Computed values

r2SCAN run on (111) face of silicon with one chlorine atom bonded to each outermost atom, recoil ejection of Cl from the surface, kick 50° from the outward normal at a random open azimuth to the Cl atom, which has 1 Cl-Si bond to the surface and is outermost, 1.15 nm² cell at 0 K (remark: Bader's method divides the host's own bonds unreliably) finished: pre-recoil average Bader net charge of the silicon atoms bonded to it = 0.76 e